With PBEsol, we obtain for ordered HfSi1.5Ge0.5 (space group Amm2) a computed bandgap of 0.00 eV.

With r2SCAN, we obtain for Lu6O3N2 (space group C2/m) (+1.5% equibiaxial strain in (100)) a volume of 14.5 Å3/atom.

With HISS, we obtain for V5MnOs4 (space group P4/mmm) an electronic density of states near the Fermi level (within about 0.2 eV) of 0.860 states/eV per atom.

Calculations on Nb2Co3Mo (space group R-3m) with r²SCAN+rVV10 yield an electronic density of states near the Fermi level (within about 0.2 eV) of 0.994 states/eV per atom.